Simulation summary

According to GGA-PBE, Zr4S7Se in R3m has a ΔH_f of -1.5 eV atom⁻¹. According to r2SCAN+D3(BJ), SSeW in P6̄m2 has a ΔH_f of -0.8 eV atom⁻¹. At the GGA-PBE level, HfN₃TiZr in P3m1 (remark: doubtful: it includes the strain energy of another functional's geometry) shows a ΔH_f of -1.7 eV atom⁻¹. At the GGA-PBEsol level, CoFeGe₂Mn₂ in P6̄m2 shows a ΔH_f of -0.2 eV atom⁻¹. At the GGA-PBEsol level, MgZr2N3Cl in P4/mmm shows a ΔH_f of -1.5 eV atom⁻¹. At the revTPSS level, Cd₂CeIn₃Rh in P4̄m2 (remark: doubtful: it includes the strain energy of another functional's geometry) shows a ΔH_f of -0.3 eV atom⁻¹. At the SevenNet-0 (machine-learned potential) level, IrCo3Si8 in Cmmm shows a ΔH_f of -0.5 eV atom⁻¹. According to GGA-PBE, Hf3GeO8 in Cm (remark: doubtful: it includes the strain energy of another functional's geometry) has a ΔH_f of -3.0 eV atom⁻¹. At the GGA-PBE level, Co₂RuTa in P4/mmm shows a ΔH_f of -0.2 eV atom⁻¹. According to PET-MAD-S 1.6 (machine-learned potential), NbC (niobium carbide) in P6̄m2 has a ΔH_f of -0.3 eV atom⁻¹. In the lab, NbC (Fm-3m) shows a formation enthalpy of -138 kJ/mol, or -0.715 eV/atom (298 K). According to r²SCAN, CoSi₈Ti₇ in Pm (remark: doubtful: it includes the strain energy of another functional's geometry) has a ΔH_f of -0.7 eV atom⁻¹. According to GGA-PBE, BCFeTm in P4₁ has a ΔH_f of -0.3 eV atom⁻¹. According to rev-vdW-DF2, InMo₄S₈ in F4̄3m (remark: doubtful: it includes the strain energy of another functional's geometry) has a ΔH_f of -0.9 eV atom⁻¹. According to GGA-PBE, Ge₂PdPt₃Si₂ in Pm (remark: doubtful: it includes the strain energy of another functional's geometry) has a ΔH_f of -0.5 eV atom⁻¹. According to PW91, CuGa₂InO₄ in P6̄m2 (remark: doubtful: it includes the strain energy of another functional's geometry) has a ΔH_f of -1.4 eV atom⁻¹. At the LDA level, GeNiPt₃Si₃ in Pm (remark: doubtful: it includes the strain energy of another functional's geometry) shows a ΔH_f of -0.6 eV atom⁻¹.